Q: What does B3LYP-D4/C-PCM with no outer waters give for [Ga(C3H6NO3)(H2O)4]2+ in water (octahedral, singlet, ligand bound by 1 amine N and 1 carboxyl O, protonated at alcohol O; ligand, in any protonation state: L-serinate)?
A: The bond length from Ga to the ligand's carboxyl O is 1.940 Å, the bond length from Ga to the ligand's amine N is 2.045 Å, the shortest bond length from Ga to water is 2.018 Å and the longest bond length from Ga to water is 2.039 Å.

Q: What does B3LYP-D4/C-PCM with no outer waters give for [Ga(C6H4NO2)(H2O)4]2+ in water (octahedral, singlet, ligand bound by 1 carboxyl O and 1 ring N; ligand, in any protonation state: picolinate)?
A: The bond length from Ga to the ligand's carboxyl O is 1.942 Å, the bond length from Ga to the ligand's ring N is 2.022 Å, the shortest bond length from Ga to water is 2.007 Å and the longest bond length from Ga to water is 2.048 Å.